Simulation summary

Compound; Case; Functional; Result
[Pd(OH)₂(H₂O)₄]²⁺(aq); octahedral, spin multiplicity 1; B3LYP-D4/C-PCM with no outer waters; "bond length r(O-H) at the H bearing the most positive charge 0.979 Å; vibrational zero-point energy 341.8 kJ/mol; palladium coordination number (CN) 6"
aqueous [RuO2F2(H2O)]; trigonal bipyramidal, triplet; B3LYP-D4/C-PCM with no outer waters; "bond length r(O-H) at the H bearing the most positive charge 0.975 Å; vibrational zero-point energy 94.5 kJ/mol; ruthenium coordination number (CN) 5"
[Cu(C₂H₇NO)₂]+ in aqueous media; "linear, singlet, ligand bound by 2 amine N, protonated at alcohol O ×2; ligand, in any protonation state: ethanolamine"; B3LYP-D4/C-PCM with no outer waters; "bond length r(O-H) at the H bearing the most positive charge 0.969 Å; vibrational zero-point energy 530.6 kJ/mol; copper coordination number (CN) 2"
H₃PO₂ molecule in water; "singlet, protonated at O; ligand, in any protonation state: hypophosphite"; B3LYP-D4/C-PCM with no outer waters; "bond length r(O-H) at the H bearing the most positive charge 0.975 Å; vibrational zero-point energy 97.7 kJ/mol"